DFT results

HSE06 gives a-Te-Ge-Se-Sb (18 at.% Ge, 13.1 at.% Se and 9 at.% Sb, balance Te) (remark: a learned potential made the glass) a theoretical electronic band gap ignoring tail states of 1.40 eV.
HSE06 predicts that a-Te-Sb-Ge (24 at.% Sb and 6 at.% Ge, balance Te) (remark: a learned potential made the glass) has a theoretical electronic band gap ignoring tail states of 1.24 eV.